Calculated properties

TiPN$_{3}$ (space group Amm2); PET-OMat-S (machine-learned potential); B$_{0}$ 177 GPa